DFT results

LDA + Kubo-Greenwood on PBEsol geometries run on Ti36W54N10 in the amorphous state, generated by the melt-quench method, ionic motion neglected (remark: the same calculation in r2SCAN missed its lab check on glasses; its elements have begun to separate, so it may depend on the cell's size; a learned potential made the glass) finished: residual resistivity = 135 μΩ cm
DFT (PBEsol) run on polar orthorhombic (Pca21) Hf0.5Zr0.5O2 with Sr on 3.12% of the cation sites and compensating vacancies on 1.56% of the O sites, (111) film at +2% biaxial strain, one quasi-random Zr16Hf15SrO63 cell, single domain, axis 1 the long one and 3 along the polarization as counted from fluorite (remark: not checked against measurements) finished: elastic constant C44 = 75 GPa, elastic constant C55 = 62 GPa, elastic constant C66 = 96 GPa